First-principles data

step in which adsorbed CH2CH and adsorbed O react to give adsorbed CH2C and adsorbed OH on Ir(100) by harmonic transition-state theory on RPBE//rev-vdW-DF2 => log10 of the forward rate constant in site⁻¹ s⁻¹ at 200 °C and unit coverages 5.4, log10 of the forward rate constant in site⁻¹ s⁻¹ at 300 °C and unit coverages 6.8, log10 of the forward rate constant in site⁻¹ s⁻¹ at 400 °C and unit coverages 7.7, log10 of the reverse rate constant in s⁻¹ at 300 °C, per site at unit coverages 4.4